{"compound": "ScGa2Cu3O6", "space_group": "C2/m", "method": "DFT (PBEsol)", "remark": "doubtful: it relaxed to a cell whose proportions differ from the given one's by over 8%", "formation energy [eV/atom]": -1.72}
{"compound": "GeO3Zn", "space_group": "Amm2, #38", "method": "DFT (PBEsol)", "formation energy [eV/atom]": -1.57}
{"compound": "Ag3Pd", "space_group": "Pm-3m, #221", "method": "r2SCAN meta-GGA", "formation energy [eV/atom]": -0.07}
{"compound": "BeMg3S2Te2", "space_group": "R3m, #160", "method": "DFT (PBEsol)", "formation energy [eV/atom]": -0.96}
{"compound": "GeMoP3Ta3", "space_group": "Amm2, #38", "method": "DFT (PBEsol)", "formation energy [eV/atom]": -0.75}
{"compound": "MoCuZn", "space_group": "P4mm", "method": "r2SCAN meta-GGA", "formation energy [eV/atom]": 0.12}
{"compound": "Bi6O12W", "space_group": "R-3, #148", "method": "DFT (PBEsol)", "formation energy [eV/atom]": -1.49}
{"compound": "Ni2Si2Zr", "space_group": "I4/mmm, #139", "method": "DFT-LDA", "formation energy [eV/atom]": -0.91}